Simulation summary

crystal	space group	case	theory	remark	result
LaTi2Ga4	I4/mmm	-	HSE06	-	density of states N(E) averaged over approximately EF ± 0.2 eV 0.545 states/eV per atom
(110) WNi2 surface	Immm	4.2 Å film	WC	-	density of states N(E) averaged over approximately EF ± 0.2 eV 1.004 states/eV per atom
(110) PdZn5 surface	Amm2	7.0 Å film	HSE06	-	density of states N(E) averaged over approximately EF ± 0.2 eV 0.277 states/eV per atom
(10-10) Ni2AuCuSn4 surface	P-3m1	3.5 Å film	PBEsol	-	density of states N(E) averaged over approximately EF ± 0.2 eV 0.625 states/eV per atom
(101) PtGaSi surface	P4/nmm	10.1 Å film	r2SCAN+rVV10	doubtful	density of states N(E) averaged over approximately EF ± 0.2 eV 0.452 states/eV per atom
(110) Ta2MoMn surface	P4/mmm	6.6 Å film	HSE06	-	density of states N(E) averaged over approximately EF ± 0.2 eV 0.661 states/eV per atom; largest single-site spin moment (m_max) 3.843 μB
(10-10) La3FeAl3Si2 surface	P-62m	18.3 Å film	HSE06	-	density of states N(E) averaged over approximately EF ± 0.2 eV 0.292 states/eV per atom
Co2Si3	-	film, in (0001) orientation,, about 9 Å thick, with Al for the outermost Si	HSE06	-	density of states N(E) averaged over approximately EF ± 0.2 eV 0.194 states/eV per atom
La2CoSi	R3m	(11-20) surface, 6.1 Å film	HISS	-	density of states N(E) averaged over approximately EF ± 0.2 eV 0.706 states/eV per atom
(10-10) MgLaCu2 surface	P63/mmc	11.9 Å film	r2SCAN	-	density of states N(E) averaged over approximately EF ± 0.2 eV 0.819 states/eV per atom
PtCu3Zn	C2/m	-	r2SCAN	-	density of states N(E) averaged over approximately EF ± 0.2 eV 0.313 states/eV per atom
(0001) Cu3Si surface	P63/mmc	10.2 Å film	LDA	-	density of states N(E) averaged over approximately EF ± 0.2 eV 0.370 states/eV per atom
(010) Ni2MoGe3 surface	Pmc21	8.8 Å film	PBEsol	-	density of states N(E) averaged over approximately EF ± 0.2 eV 0.723 states/eV per atom
NbIr	-	film, in (101) orientation,, about 9 Å thick, with Ta for the outermost Nb	r2SCAN	-	density of states N(E) averaged over approximately EF ± 0.2 eV 0.806 states/eV per atom
Ca2BiAs	P4/mmm	-	HSEsol	doubtful	density of states N(E) averaged over approximately EF ± 0.2 eV 0.325 states/eV per atom; average electron speed at the Fermi level 10.27 10⁵ m/s
RuRhCo	I4mm	-	HISS	-	density of states N(E) averaged over approximately EF ± 0.2 eV 0.526 states/eV per atom; spin polarization near the Fermi level 32.57 %
NiBiSe	P213	(001) surface, 12.3 Å film	optB86b-vdW	-	density of states N(E) averaged over approximately EF ± 0.2 eV 0.543 states/eV per atom
(010) Pt3Cu7 surface	C2/m	7.5 Å film	r2SCAN	-	density of states N(E) averaged over approximately EF ± 0.2 eV 0.416 states/eV per atom
HfTi2MoN4	P-3m1	-	PBEsol	-	density of states N(E) averaged over approximately EF ± 0.2 eV 0.490 states/eV per atom; Voigt–Reuss–Hill shear modulus 175.8 GPa; Young's modulus (Voigt–Reuss–Hill average) 439.4 GPa; second-order elastic constant C11 484.7 GPa; second-order elastic constant C12 124.9 GPa; second-order elastic constant C13 209.2 GPa
(101) VO2 surface	I4/m	8.1 Å film	r2SCAN	-	density of states N(E) averaged over approximately EF ± 0.2 eV 0.124 states/eV per atom; spin polarization near the Fermi level 99.76 %; largest single-site spin moment (m_max) 1.486 μB
Pd3S2	R32	-	PBEsol	-	density of states N(E) averaged over approximately EF ± 0.2 eV 0.343 states/eV per atom
HgSnBi2	Fm-3m	-	WC	doubtful	density of states N(E) averaged over approximately EF ± 0.2 eV 0.654 states/eV per atom; average electron speed at the Fermi level 8.206 10⁵ m/s
InAl8	I4/mmm	-	PBEsol	-	density of states N(E) averaged over approximately EF ± 0.2 eV 0.430 states/eV per atom; Voigt–Reuss–Hill shear modulus 21.41 GPa; Young's modulus (Voigt–Reuss–Hill average) 58.59 GPa; second-order elastic constant C11 93.64 GPa; second-order elastic constant C12 60.01 GPa; second-order elastic constant C13 62.13 GPa
La4GeSb	-	film, in (001) orientation,, about 9 Å thick (on the ordered crystal's own axes), with As for the outermost Sb	LDA	-	density of states N(E) averaged over approximately EF ± 0.2 eV 1.553 states/eV per atom